Simulation summary

Task: estimate the r²SCAN+rVV10 with HSE06 band edges result for Pm-3m K3AuO(110) on P-4m2 CdZnTe2(112) [zincblende (110)].
Answer: hole barrier from K3AuO into CdZnTe2 1.23 eV and electron barrier from CdZnTe2 into K3AuO 1.10 eV

Task: estimate the r²SCAN+rVV10 with HSE06 band edges result for SnS on ZrNBr.
Answer: electron barrier from ZrNBr into SnS 1.486 eV